Relaxed structures from a DFT study of interstitial Mg at the threading edge (a-type) dislocation in AlN (P63mc)

They can include metastable forms and reference structures, such as a clean host or a free molecule. Learned potentials proposed many of the starting structures, and made any amorphous part.

The host after the guest has left (340 Al and 340 N atoms), relaxed in r2SCAN:
680
Lattice="26.4386 0 -0.0002 1.6211 26.9622 -0.0001 0 0 9.9566" pbc="T T T"
Al 19.208 10.924 0.001
Al 20.716 13.568 0.01
Al 17.805 13.795 0.007
Al 14.888 14.011 0.003
Al 22.216 16.151 0.024
Al 19.349 16.461 0.02
Al 16.417 16.684 0.019
Al 13.474 16.866 0.004
Al 21.042 19.096 0.001
Al 15.061 19.523 0.015
Al 12.033 19.635 -0.001
Al 16.806 22.16 0.007
Al 13.68 22.278 0
Al 18.041 19.339 0.053
Al 19.795 22.114 0.098
N 8.989 9.055 1.817
N 23.631 18.881 1.814
N 24.446 21.868 1.816
N 27.568 22.087 1.839
N 22.187 0.129 1.89
N 18.881 0.167 1.9
N 25.513 0.268 1.879
N 2.39 0.438 1.883
N 15.543 0.38 1.897
N 5.692 0.603 1.89
N 12.237 0.579 1.899
N 8.965 0.673 1.897
N 20.555 2.799 1.886
N 23.807 2.822 1.891
N 0.646 2.938 1.886
N 17.292 2.898 1.9
N 3.957 3.109 1.889
N 13.989 3.088 1.899
N 7.306 3.312 1.895
N 10.643 3.307 1.9
N 18.997 5.505 1.893
N 22.179 5.463 1.889
N 25.373 5.513 1.888
N 2.163 5.643 1.891
N 15.785 5.638 1.901
N 5.457 5.861 1.9
N 12.499 5.865 1.907
N 8.979 6.251 1.931
N 20.657 8.174 1.887
N 23.72 8.167 1.883
N 17.616 8.278 1.89
N 26.778 8.261 1.88
N 3.342 8.451 1.875
N 14.63 8.469 1.886
N 6.218 8.741 1.851
N 11.761 8.753 1.857
N 19.217 10.947 1.889
N 22.194 10.865 1.883
N 25.181 10.916 1.875
N 1.693 11.098 1.873
N 16.282 11.141 1.89
N 4.596 11.356 1.867
N 13.38 11.377 1.879
N 7.491 11.609 1.854
N 10.485 11.616 1.859
N 20.726 13.6 1.888
N 23.676 13.567 1.873
N 26.604 13.74 1.868
N 17.819 13.818 1.897
N 3.067 14.002 1.87
N 14.908 14.039 1.892
N 5.994 14.22 1.866
N 11.981 14.235 1.878
N 8.988 14.298 1.869
N 22.207 16.215 1.885
N 25.11 16.343 1.852
N 19.343 16.477 1.908
N 1.545 16.656 1.867
N 16.431 16.711 1.909
N 4.486 16.86 1.867
N 13.487 16.886 1.892
N 7.479 16.967 1.872
N 10.493 16.976 1.88
N 20.907 19.126 1.912
N 26.4 19.303 1.862
N 18.023 19.364 1.938
N 2.912 19.499 1.861
N 15.058 19.537 1.905
N 5.928 19.618 1.871
N 12.034 19.64 1.89
N 8.98 19.668 1.88
N 16.82 22.137 1.912
N 4.246 22.217 1.87
N 7.394 22.309 1.881
N 10.541 22.328 1.89
N 13.681 22.268 1.901
N 18.698 24.631 1.918
N 25.591 24.553 1.882
N 2.473 24.746 1.875
N 15.406 24.839 1.908
N 5.732 24.89 1.881
N 8.961 24.973 1.89
N 12.175 24.957 1.898
N 20.004 21.903 1.965
Al 26.149 21.115 2.41
Al 27.301 23.873 2.436
N 22.152 24.325 2.444
Al 25.49 26.352 2.443
Al 22.175 1.936 2.458
Al 18.917 1.978 2.463
Al 25.461 2.056 2.465
Al 2.33 2.224 2.467
Al 15.612 2.176 2.476
Al 5.658 2.403 2.47
Al 12.287 2.383 2.476
Al 8.973 2.486 2.474
Al 20.579 4.59 2.471
Al 23.781 4.611 2.473
Al 0.572 4.722 2.472
Al 17.368 4.689 2.479
Al 3.846 4.889 2.475
Al 14.106 4.873 2.482
Al 7.203 5.097 2.497
Al 10.755 5.094 2.5
Al 22.186 7.25 2.479
Al 19.103 7.293 2.483
Al 25.278 7.298 2.478
Al 1.912 7.425 2.479
Al 16.05 7.424 2.487
Al 4.911 7.618 2.481
Al 13.063 7.623 2.487
Al 7.737 7.92 2.485
Al 10.245 7.927 2.489
Al 23.703 9.947 2.481
Al 20.683 9.954 2.487
Al 26.711 10.045 2.478
Al 17.69 10.065 2.489
Al 3.23 10.239 2.474
Al 14.748 10.262 2.486
Al 6.129 10.51 2.47
Al 11.85 10.521 2.478
Al 8.989 10.749 2.471
Al 22.196 12.631 2.488
Al 19.214 12.721 2.495
Al 25.189 12.687 2.477
Al 1.693 12.882 2.472
Al 16.292 12.931 2.492
Al 4.598 13.138 2.471
Al 13.382 13.159 2.486
Al 7.509 13.355 2.476
Al 10.468 13.361 2.481
Al 23.7 15.315 2.482
Al 20.708 15.351 2.505
Al 26.635 15.51 2.468
Al 17.807 15.6 2.5
Al 3.082 15.791 2.467
Al 14.898 15.826 2.497
Al 6.011 15.99 2.473
Al 11.963 16.005 2.487
Al 8.986 16.064 2.479
Al 22.217 17.934 2.493
Al 25.141 18.079 2.452
Al 19.363 18.241 2.503
Al 1.513 18.451 2.461
Al 16.47 18.499 2.517
Al 4.455 18.644 2.465
Al 7.465 18.747 2.473
Al 13.51 18.67 2.493
Al 10.496 18.756 2.481
Al 18.268 21.146 2.51
Al 2.729 21.284 2.45
Al 15.199 21.327 2.492
Al 5.843 21.405 2.463
Al 12.089 21.428 2.482
Al 8.969 21.454 2.473
Al 23.938 23.67 2.452
Al 20.367 23.768 2.505
Al 17.003 23.943 2.487
Al 4.133 24.007 2.455
Al 7.361 24.101 2.466
Al 10.561 24.122 2.475
Al 13.762 24.066 2.483
Al 22.157 26.218 2.462
Al 18.802 26.445 2.461
Al 2.383 26.531 2.456
Al 15.478 26.641 2.476
Al 5.689 26.683 2.463
Al 8.959 26.774 2.469
Al 12.205 26.76 2.474
Al 23.677 20.486 2.565
Al 21.129 20.734 2.755
N 22.624 20.675 4.06
N 7.704 7.837 4.338
N 10.277 7.839 4.341
N 8.99 10.722 4.327
N 7.517 13.337 4.35
N 25.016 18.147 4.324
N 1.462 18.433 4.349
N 25.861 21.04 4.33
N 18.904 2.035 4.377
N 22.185 1.99 4.371
N 25.468 2.088 4.373
N 15.601 2.21 4.386
N 2.334 2.251 4.376
N 5.663 2.428 4.384
N 12.278 2.408 4.391
N 8.973 2.506 4.388
N 20.58 4.621 4.378
N 23.785 4.64 4.376
N 0.572 4.746 4.375
N 17.367 4.718 4.384
N 3.844 4.913 4.38
N 14.106 4.898 4.389
N 7.221 5.131 4.39
N 10.734 5.128 4.395
N 19.107 7.302 4.376
N 22.187 7.263 4.373
N 25.276 7.308 4.369
N 1.898 7.424 4.365
N 16.063 7.421 4.375
N 4.88 7.598 4.358
N 13.095 7.601 4.366
N 23.705 9.95 4.369
N 20.68 9.955 4.375
N 26.716 10.041 4.364
N 17.683 10.056 4.377
N 3.234 10.227 4.361
N 14.742 10.246 4.374
N 6.133 10.486 4.35
N 11.847 10.496 4.358
N 22.192 12.63 4.373
N 19.198 12.709 4.381
N 25.197 12.682 4.361
N 1.701 12.876 4.36
N 16.277 12.914 4.382
N 4.61 13.12 4.357
N 13.369 13.141 4.373
N 10.461 13.343 4.355
N 20.684 15.335 4.384
N 23.699 15.308 4.356
N 26.62 15.523 4.353
N 17.789 15.582 4.391
N 3.084 15.775 4.356
N 14.89 15.811 4.386
N 6.015 15.977 4.357
N 11.957 15.991 4.371
N 8.986 16.053 4.362
N 22.165 17.881 4.354
N 19.362 18.234 4.394
N 16.49 18.489 4.409
N 4.436 18.633 4.357
N 7.46 18.74 4.365
N 10.496 18.748 4.374
N 13.515 18.658 4.386
N 18.375 21.126 4.414
N 2.65 21.27 4.363
N 15.225 21.315 4.402
N 5.822 21.403 4.368
N 12.097 21.425 4.386
N 8.967 21.455 4.376
N 24.007 23.635 4.389
N 20.24 23.712 4.416
N 27.295 23.844 4.353
N 16.992 23.926 4.404
N 4.128 24.01 4.367
N 7.361 24.11 4.374
N 10.563 24.129 4.383
N 13.762 24.067 4.393
N 22.145 26.35 4.407
N 25.501 26.381 4.36
N 2.386 26.546 4.369
N 18.781 26.487 4.374
N 5.693 26.703 4.375
N 15.47 26.657 4.39
N 8.962 26.79 4.381
N 12.203 26.775 4.387
Al 22.152 24.463 4.77
Al 25.494 0.293 4.949
Al 5.441 5.866 4.936
Al 12.519 5.867 4.942
Al 8.984 6.297 4.857
Al 8.989 8.993 4.939
Al 25.579 24.591 4.947
Al 2.449 24.759 4.946
Al 18.893 0.229 4.969
Al 22.18 0.181 4.96
Al 15.553 0.42 4.966
Al 2.378 0.461 4.952
Al 5.688 0.625 4.955
Al 12.241 0.602 4.964
Al 8.965 0.691 4.96
Al 20.558 2.816 4.959
Al 23.797 2.84 4.955
Al 17.306 2.92 4.961
Al 0.636 2.958 4.954
Al 3.95 3.131 4.954
Al 13.997 3.11 4.961
Al 7.305 3.334 4.95
Al 10.646 3.329 4.954
Al 19.005 5.508 4.962
Al 22.178 5.467 4.96
Al 25.365 5.519 4.957
Al 15.801 5.641 4.96
Al 2.149 5.65 4.952
Al 20.658 8.162 4.97
Al 23.72 8.159 4.966
Al 17.619 8.261 4.972
Al 26.775 8.252 4.963
Al 3.335 8.434 4.962
Al 14.636 8.446 4.971
Al 6.222 8.704 4.952
Al 11.755 8.712 4.958
Al 22.194 10.847 4.976
Al 19.206 10.922 4.98
Al 25.19 10.9 4.968
Al 1.703 11.081 4.963
Al 16.268 11.112 4.978
Al 4.61 11.33 4.96
Al 13.365 11.348 4.971
Al 7.503 11.577 4.959
Al 10.472 11.583 4.963
Al 23.688 13.542 4.975
Al 20.712 13.563 4.991
Al 26.616 13.731 4.963
Al 17.794 13.78 4.989
Al 3.087 13.979 4.959
Al 14.885 14.01 4.981
Al 6.009 14.198 4.961
Al 11.963 14.211 4.973
Al 8.986 14.28 4.964
Al 22.207 16.147 4.991
Al 19.303 16.408 5.012
Al 25.097 16.359 4.966
Al 1.557 16.636 4.957
Al 16.405 16.685 4.999
Al 4.494 16.844 4.96
Al 13.469 16.867 4.984
Al 7.48 16.957 4.964
Al 10.485 16.964 4.972
Al 23.5 18.937 4.977
Al 18.018 19.35 5.04
Al 26.35 19.28 4.95
Al 2.882 19.485 4.956
Al 15.05 19.525 5
Al 5.915 19.615 4.961
Al 12.028 19.635 4.979
Al 8.974 19.666 4.968
Al 24.185 21.921 4.984
Al 27.443 22.079 4.953
Al 4.208 22.226 4.954
Al 16.804 22.16 5.016
Al 7.382 22.319 4.961
Al 10.537 22.337 4.97
Al 13.681 22.279 4.983
Al 18.677 24.729 4.991
Al 5.722 24.908 4.954
Al 15.408 24.867 4.979
Al 8.958 24.99 4.961
Al 12.175 24.975 4.969
Al 20.864 18.801 5.194
Al 19.736 22.168 5.215
N 6.218 8.741 6.83
N 11.761 8.753 6.835
N 8.989 9.055 6.795
N 4.596 11.356 6.845
N 7.491 11.609 6.833
N 10.485 11.616 6.837
N 23.678 13.566 6.85
N 26.598 13.754 6.847
N 3.066 14.004 6.848
N 5.993 14.22 6.844
N 8.987 14.299 6.847
N 22.21 16.192 6.846
N 25.089 16.382 6.838
N 1.541 16.659 6.843
N 4.482 16.86 6.846
N 23.557 18.975 6.812
N 26.371 19.298 6.82
N 2.891 19.492 6.838
N 5.919 19.617 6.849
N 24.078 21.745 6.839
N 27.424 22.037 6.844
N 22.138 24.383 6.818
N 25.572 24.534 6.834
N 2.449 24.721 6.849
N 22.209 0.137 6.855
N 18.853 0.185 6.863
N 25.508 0.259 6.859
N 2.384 0.429 6.861
N 15.54 0.385 6.875
N 5.689 0.6 6.868
N 12.238 0.577 6.877
N 8.965 0.671 6.875
N 20.555 2.797 6.873
N 23.803 2.822 6.864
N 0.643 2.935 6.864
N 17.294 2.901 6.873
N 3.954 3.106 6.867
N 13.988 3.09 6.876
N 7.305 3.31 6.874
N 10.643 3.306 6.878
N 18.998 5.506 6.872
N 22.178 5.464 6.867
N 25.372 5.512 6.866
N 2.162 5.642 6.869
N 15.785 5.639 6.878
N 5.456 5.86 6.878
N 12.499 5.866 6.886
N 8.979 6.251 6.908
N 20.657 8.175 6.866
N 23.72 8.168 6.862
N 17.616 8.279 6.868
N 26.778 8.262 6.858
N 3.341 8.452 6.853
N 14.63 8.47 6.864
N 19.216 10.949 6.867
N 22.194 10.866 6.861
N 25.181 10.917 6.853
N 1.691 11.103 6.851
N 16.283 11.144 6.869
N 13.38 11.378 6.857
N 20.724 13.6 6.867
N 17.822 13.827 6.879
N 14.909 14.04 6.87
N 11.981 14.235 6.856
N 19.35 16.504 6.897
N 16.434 16.713 6.885
N 13.488 16.886 6.87
N 7.477 16.968 6.85
N 10.493 16.976 6.858
N 18.048 19.37 6.913
N 15.066 19.534 6.886
N 12.036 19.638 6.869
N 8.978 19.667 6.858
N 20.02 21.925 6.945
N 16.858 22.116 6.908
N 4.208 22.206 6.85
N 7.384 22.305 6.859
N 10.541 22.326 6.869
N 13.692 22.263 6.881
N 18.692 24.653 6.875
N 15.412 24.832 6.882
N 5.723 24.883 6.859
N 8.959 24.97 6.868
N 12.177 24.954 6.875
N 20.971 19.123 6.952
Al 25.456 2.05 7.443
Al 2.326 2.218 7.444
Al 5.656 2.4 7.448
Al 6.129 10.51 7.449
Al 8.989 10.749 7.449
Al 1.688 12.889 7.449
Al 4.596 13.139 7.449
Al 26.619 15.533 7.444
Al 3.076 15.793 7.446
Al 25.072 18.153 7.429
Al 1.481 18.454 7.436
Al 4.441 18.646 7.443
Al 25.903 21.054 7.429
Al 2.661 21.274 7.424
Al 5.824 21.403 7.439
Al 27.261 23.844 7.433
Al 4.119 23.999 7.434
Al 7.357 24.098 7.444
Al 25.483 26.331 7.439
Al 2.375 26.514 7.435
Al 5.685 26.678 7.441
Al 8.958 26.772 7.447
Al 22.177 1.928 7.464
Al 18.914 1.975 7.469
Al 15.613 2.178 7.454
Al 12.287 2.382 7.454
Al 8.973 2.485 7.452
Al 20.579 4.589 7.457
Al 23.781 4.608 7.452
Al 0.571 4.72 7.451
Al 17.368 4.689 7.459
Al 3.845 4.887 7.453
Al 14.106 4.874 7.461
Al 7.202 5.096 7.474
Al 10.754 5.094 7.478
Al 22.186 7.25 7.459
Al 19.103 7.294 7.463
Al 25.278 7.298 7.456
Al 1.911 7.424 7.457
Al 16.05 7.425 7.466
Al 4.911 7.618 7.458
Al 13.063 7.624 7.466
Al 7.737 7.92 7.463
Al 10.246 7.927 7.467
Al 23.703 9.948 7.46
Al 20.683 9.955 7.465
Al 26.711 10.046 7.456
Al 17.69 10.066 7.468
Al 3.229 10.242 7.452
Al 14.748 10.264 7.464
Al 11.851 10.522 7.456
Al 22.196 12.633 7.466
Al 19.214 12.723 7.475
Al 25.189 12.688 7.456
Al 16.294 12.937 7.471
Al 13.383 13.16 7.464
Al 7.508 13.355 7.454
Al 10.468 13.361 7.459
Al 23.702 15.313 7.463
Al 20.708 15.353 7.486
Al 17.816 15.617 7.487
Al 14.903 15.829 7.475
Al 6.008 15.992 7.451
Al 11.964 16.005 7.465
Al 8.986 16.065 7.457
Al 22.229 17.894 7.499
Al 19.416 18.305 7.541
Al 16.496 18.507 7.491
Al 7.46 18.748 7.45
Al 13.517 18.67 7.473
Al 10.497 18.756 7.46
Al 22.724 20.542 7.487
Al 18.408 21.156 7.514
Al 15.224 21.324 7.474
Al 12.094 21.427 7.461
Al 8.965 21.454 7.45
Al 23.875 23.642 7.469
Al 20.396 23.699 7.529
Al 17.022 23.934 7.473
Al 10.561 24.121 7.453
Al 13.767 24.063 7.461
Al 22.149 26.227 7.486
Al 18.8 26.442 7.458
Al 15.48 26.636 7.455
Al 12.205 26.758 7.452
N 25.277 7.309 9.347
N 1.899 7.423 9.343
N 4.88 7.597 9.336
N 13.095 7.603 9.345
N 7.705 7.836 9.316
N 10.277 7.84 9.319
N 23.705 9.948 9.347
N 26.718 10.04 9.342
N 3.236 10.225 9.339
N 6.134 10.485 9.328
N 11.848 10.497 9.336
N 8.991 10.722 9.306
N 25.2 12.677 9.34
N 1.706 12.87 9.337
N 4.613 13.118 9.335
N 7.519 13.336 9.328
N 10.463 13.343 9.333
N 23.705 15.296 9.339
N 26.634 15.508 9.328
N 3.092 15.769 9.335
N 6.02 15.975 9.335
N 11.961 15.991 9.35
N 8.989 16.053 9.34
N 25.079 18.112 9.301
N 1.494 18.419 9.328
N 4.45 18.63 9.335
N 7.465 18.74 9.343
N 25.947 20.994 9.333
N 2.677 21.265 9.329
N 5.83 21.403 9.343
N 24.22 23.51 9.26
N 20.067 23.681 9.347
N 27.34 23.85 9.339
N 4.141 24.012 9.344
N 25.51 26.367 9.349
N 2.394 26.549 9.345
N 22.142 26.524 9.294
N 22.216 2.007 9.366
N 18.874 2.055 9.372
N 25.474 2.087 9.351
N 15.593 2.214 9.365
N 2.336 2.252 9.353
N 5.664 2.429 9.361
N 12.275 2.41 9.369
N 8.972 2.506 9.366
N 20.58 4.617 9.359
N 23.792 4.645 9.355
N 0.574 4.746 9.353
N 17.36 4.724 9.363
N 3.845 4.913 9.358
N 14.103 4.9 9.367
N 7.221 5.131 9.368
N 10.732 5.129 9.373
N 19.107 7.301 9.355
N 22.187 7.261 9.352
N 16.061 7.424 9.353
N 20.68 9.954 9.353
N 17.685 10.058 9.356
N 14.744 10.25 9.353
N 22.193 12.628 9.351
N 19.202 12.712 9.359
N 16.285 12.923 9.361
N 13.372 13.142 9.351
N 20.698 15.336 9.363
N 17.819 15.607 9.375
N 14.899 15.81 9.365
N 22.223 17.851 9.351
N 19.451 18.294 9.417
N 16.507 18.483 9.386
N 10.5 18.748 9.352
N 13.522 18.657 9.365
N 22.702 20.545 9.391
N 18.35 21.104 9.439
N 15.219 21.312 9.38
N 12.096 21.424 9.364
N 8.969 21.455 9.353
N 16.95 23.936 9.387
N 7.364 24.11 9.352
N 10.561 24.129 9.36
N 13.752 24.068 9.371
N 18.765 26.487 9.37
N 5.695 26.704 9.353
N 15.462 26.662 9.369
N 8.962 26.791 9.359
N 12.2 26.776 9.365
Al 8.985 6.297 9.835
Al 22.142 0.148 9.908
Al 18.926 0.201 9.918
Al 25.492 0.286 9.921
Al 15.552 0.418 9.939
Al 2.381 0.464 9.928
Al 5.689 0.626 9.933
Al 12.239 0.605 9.941
Al 8.964 0.692 9.937
Al 20.557 2.794 9.924
Al 23.807 2.844 9.934
Al 17.295 2.925 9.941
Al 0.638 2.957 9.93
Al 3.951 3.132 9.931
Al 13.994 3.112 9.938
Al 7.305 3.335 9.928
Al 10.644 3.33 9.931
Al 19.004 5.503 9.939
Al 22.179 5.462 9.937
Al 25.368 5.521 9.935
Al 2.15 5.65 9.93
Al 15.798 5.645 9.938
Al 5.442 5.866 9.914
Al 12.517 5.869 9.92
Al 20.657 8.161 9.947
Al 23.72 8.157 9.943
Al 17.619 8.262 9.95
Al 26.776 8.251 9.941
Al 3.336 8.433 9.94
Al 14.636 8.449 9.949
Al 6.223 8.703 9.93
Al 11.755 8.713 9.936
Al 8.989 8.994 9.918
Al 25.191 10.896 9.946
Al 1.706 11.078 9.94
Al 4.611 11.329 9.938
Al 13.366 11.349 9.95
Al 7.504 11.577 9.937
Al 10.473 11.583 9.942
Al 26.621 13.723 9.939
Al 3.089 13.976 9.937
Al 6.011 14.197 9.939
Al 8.988 14.28 9.942
Al 25.112 16.344 9.929
Al 1.565 16.629 9.931
Al 4.499 16.843 9.936
Al 7.483 16.956 9.942
Al 10.488 16.963 9.949
Al 23.578 18.94 9.904
Al 26.389 19.266 9.918
Al 2.9 19.486 9.927
Al 5.923 19.616 9.937
Al 8.978 19.666 9.945
Al 24.219 21.839 9.869
Al 27.466 22.07 9.885
Al 4.218 22.226 9.923
Al 7.386 22.319 9.937
Al 10.538 22.337 9.946
Al 25.578 24.548 9.902
Al 18.67 24.703 9.944
Al 2.465 24.762 9.923
Al 5.728 24.91 9.931
Al 8.959 24.991 9.939
Al 12.171 24.976 9.946
Al 22.195 10.845 9.953
Al 16.271 11.116 9.955
Al 23.69 13.537 9.954
Al 11.965 14.211 9.951
Al 15.394 24.869 9.953
